First-principles data

crystal, symmetry, system, functional, remark, result
amorphous In-Ga-Zn-O (In:Ga:Zn = 3:1:2), -, "In atom (bonded to 6 O at 2.08 to 2.53 Å), defect-free, quenched sample 3", r²SCAN, "such values missed their lab check, which had only other elements; a learned potential made the glass", quadrupole coupling C_Q of ¹¹⁵In 209 MHz; field-gradient asymmetry η 0.41
Rh_2/ML-WS₂ (ML = monolayer), -, "lowest form found, unreacted with the surface", HSE06+D3(BJ)//r2SCAN+rVV10, the same calculation in r2SCAN+rVV10 missed its lab check, binding energy per atom against isolated adatoms (positive if bound) 0.25 eV; energy to detach one atom as an isolated adatom 0.51 eV; binding energy per atom against free atoms (positive if bound) 2.72 eV
Si-Si cleavage reaction between F⁻(aq) and the SiH₂F-SiH₃ cluster model of silicon, -, "3 further explicit waters, etchant at 1 mol/L, associative path", PBE0-D3(BJ)/SMD//B3LYP-D4, this method missed its lab check, "Gibbs energy of the reactant complex relative to the separated reactants (25 °C) 29.5 kJ/mol; Gibbs energy of the first intermediate relative to the separated reactants (adduct, 25 °C) 5.3 kJ/mol; Gibbs energy of the second transition state relative to the separated reactants (Si-Si breaks, 25 °C) 65.1 kJ/mol; Gibbs energy of the second intermediate relative to the separated reactants (with the bond broken and a new group on the center, 25 °C) 59.5 kJ/mol; Gibbs energy of the third intermediate relative to the separated reactants (with the bond broken and a new group on the center, 25 °C) 51.6 kJ/mol; Gibbs energy of the fourth transition state relative to the separated reactants (2 H transfers, 25 °C) 51.9 kJ/mol"
Si₃₀C₁₀O₅₅H₃₀ model of organosilicate glass (SiCOH) with a methyl-to-silicon ratio of 1:3, -, "one triplet O2 molecule, at one cell's bottleneck, centred 1.66 Å from the nearest atom of the undisturbed glass, closest contact O to H 2.32 Å", rev-vdW-DF2 on r2SCAN+rVV10 geometries, "not checked against measurements; the glass is a bond-switching model; the search can miss sites where the gas takes an electron or reacts; what the saddle joins is unconfirmed; the top is approximate, as no saddle converged", "barrier to permeation (highest point of the easiest path through the glass, relative to the free gas) 0.36 eV; barrier to diffusion (highest point of the easiest path through the glass, relative to the lowest site) 0.57 eV"
a-InGaZnO₄, -, "O atom (bonded to 1 Ga and 2 Zn; to 1 In, 1 Ga and 2 Zn without the defect; 3.34 Å from the defect) at an O vacancy holding one H (charge +1; as H on metal; the missing O was bonded to 2 Ga and 1 Zn; nearest metals Zn at 2.2 Å, Ga at 2.2 Å, Ga at 2.4 Å, Zn at 2.8 Å and Ga at 3.2 Å)", r²SCAN, such values missed their lab check; a learned potential made the glass, quadrupole coupling C_Q of ¹⁷O 5.34 MHz; field-gradient asymmetry η 0.63
the gas-phase reaction SbCl2I → SbCl2 + I, -, -, r2SCAN-D4//PBE0-D3(BJ), -, bond dissociation enthalpy at 298 K 209.9 kJ/mol
α-Al2O3, R-3c, "Nb on Al's site, charge -1, 3 unpaired electrons, no free-carrier scattering, 1e20 defects/cm³, averaged over directions", r2SCAN + T-matrix and Boltzmann transport, this method missed its lab check on dopants that give free carriers; leaves out scattering by the defect's spin or reorientation, lattice thermal conductivity at 300 K (with only the defect's mass change) 31.9 W/(m K)
diamond (carbon), -, "Mg-As pair (MgC–AsC), in its lowest form at each charge", DD-r2SCAN, -, transition level above valence band (0/-1) 3.42 eV; pressure coefficient of the transition level's height above the valence band (0/-1) 8 meV/GPa; pressure coefficient of the transition level's depth below the conduction band (0/-1) -3 meV/GPa